YLuBiSbO8 [C2] | TASK | CBM effective mass: 0.55 m_e
TlMnVCl6 [P312] | DFT-PBEsol | elastic stiffness coefficient c13: 15.83 GPa | elastic stiffness coefficient c33: 21.90 GPa | elastic stiffness coefficient c44: 9.04 GPa | largest local magnetic moment (spin contribution): 4.340 μB | polycrystalline Poisson's ratio ν (Hill average): 0.319 | isotropic aggregate VP: 3.080 km/s
V3Mo [Fm-3m], Ti substituting for Mo, 1 in 8 | DFT-HSE06 | substitution energy E_sub: 0.48 eV
delafossite CuAlO2 [R-3m] | LDA+U | computed largest spacing between adjacent energy levels near the Fermi level: 2.276 eV | computed E_gap (HOMO-LUMO): 2.276 eV